Computed values

compound	system	functional	remark	result
clean GaN(10-10) surface	ordered monolayer of the thiol C6HF5S (R-SH → RS* + H*, R = pentafluorophenyl, H* on a surface anion), 4.06 molecules/nm², 2 per cell	rev-vdW-DF2	not checked against measurements	reaction energy per molecule relative to the uncoated surface and gas-phase molecules (negative = favorable) -2.87 eV; areal reaction energy ΔE/A (uncoated surface and gas as reference, ΔE < 0 favorable) -11.7 eV/nm²
bare Ag(111)	ordered monolayer of the alcohol C8H18O (R-OH → RO* + ½ H2, R = octyl), 3.97 molecules per nm², 2 per cell	rev-vdW-DF2	not checked against measurements	reaction energy per molecule relative to the uncoated surface and gas-phase molecules (negative = favorable) -0.34 eV; areal reaction energy ΔE/A (uncoated surface and gas as reference, ΔE < 0 favorable) -1.3 eV/nm²; substrate work function before coating 4.78 eV
(111) face of bare nickel	ordered monolayer of the phosphonic acid C8H19O3P (R-PO(OH)2 → RPO3* + H2, R = octyl), 4.81 molecules/nm², 1 per cell	optB88-vdW on rev-vdW-DF2 geometries	not checked against measurements	reaction energy per molecule relative to the uncoated surface and gas-phase molecules (negative = favorable) -1.71 eV
(111) face of bare rhodium	ordered monolayer of the carboxylic acid C9H18O2 (R-COOH → RCOO* + ½ H2, R = octyl), 4.6 molecules/nm², 2 per cell	rev-vdW-DF2	not checked against measurements	reaction energy per molecule relative to the uncoated surface and gas-phase molecules (negative = favorable) -1.44 eV; areal reaction energy ΔE/A (uncoated surface and gas as reference, ΔE < 0 favorable) -6.6 eV/nm²; substrate work function before coating 5.46 eV
bare wurtzite ZnO(10-10)	ordered monolayer of the sulfonic acid C10H5F17O3S (R-SO3H → RSO3* + H*, R = 1H,1H,2H,2H-perfluorodecyl, H* on a surface anion), 2.98 molecules per nm², 1 per cell	r2SCAN+rVV10 on rev-vdW-DF2 geometries	not checked against measurements	reaction energy per molecule relative to the uncoated surface and gas-phase molecules (negative = favorable) -3.84 eV
clean AlN(10-10) surface	ordered monolayer of the thiol C11H24OS (R-SH → RS* + H*, R = 11-hydroxyundecyl, H* on a surface anion), 2.59 molecules/nm², 2 per cell	optB88-vdW on rev-vdW-DF2 geometries	not checked against measurements	reaction energy per molecule relative to the uncoated surface and gas-phase molecules (negative = favorable) -4.32 eV
clean RuAl(110) surface	ordered monolayer of the sulfonic acid C10H5F17O3S (R-SO3H → RSO3* + ½ H2, R = 1H,1H,2H,2H-perfluorodecyl), 2.66 molecules/nm², 1 per cell	r2SCAN+rVV10 on rev-vdW-DF2 geometries	not checked against measurements; r2SCAN+rVV10's magnetism here may be an artefact	reaction energy per molecule relative to the uncoated surface and gas-phase molecules (negative = favorable) -2.61 eV; substrate work function before coating 4.81 eV
(110) face of bare niobium	ordered monolayer of the thiol C10H5F17S (R-SH → RS* + ½ H2, R = 1H,1H,2H,2H-perfluorodecyl), 3.72 molecules/nm², 2 per cell	r2SCAN+rVV10 on rev-vdW-DF2 geometries	not checked against measurements	reaction energy per molecule relative to the uncoated surface and gas-phase molecules (negative = favorable) -3.82 eV; substrate work function before coating 4.66 eV